DFT results

1. Mn2AlB2 MAB phase in Cmmm: GGA-PBEsol net magnetization 0.15 μB per atom